Crystal	Space group	Theory	Centroid of the occupied molybdenum d states [eV]
MoP4	C2/c	r²SCAN	-3.04